PBE run on Ga₅AsSb₄ in Imm2, +1.5% uniaxial strain along [100] finished: lattice constant a = 4.410 Å, lattice constant b = 21.65 Å, lattice constant c = 6.057 Å, density = 5.229 g/cm³, mean distance to the nearest neighbour = 2.621 Å, shortest distance from Sb to its first shell of neighbours = 2.679 Å
rev-vdW-DF2 run on AsF₅ in I4/m finished: calculated smallest direct gap = 3.512 eV
r2SCAN+D4 run on In₂Ga₂Sb₃P in R3m, +3% uniaxial strain along [11-20] finished: uniaxial stress, positive in tension = 2.059 GPa
PET-OMAD-S (machine-learned potential) run on GeSc2Te4 in Cmme finished: volume = 27.9 Å³/atom
PBEsol run on Pb₂SnTiO₆ in Amm2, +1% biaxial strain in the (001) plane, other dimensions held finished: energy relative to the unstrained cell = 2.429 meV/atom, mean in-plane stress, positive in tension = 3.331 GPa
r2SCAN+rVV10 run on Se₂S in C2, -3% biaxial strain in the (001) plane finished: energy relative to the unstrained cell = 3.678 meV/atom, mean in-plane stress, positive in tension = -0.699 GPa
PBEsol run on Ag₂TaNbO₆ in R3̄, +2% uniaxial strain along [0001], other dimensions held finished: mean distance to the nearest neighbour = 2.075 Å, shortest distance from Ag to its first shell of neighbours = 2.367 Å, longest distance from Ag to its first shell of neighbours = 2.367 Å
r2SCAN run on HgTl₂Te₄ in I4̄ finished: formation energy = -0.16 eV/atom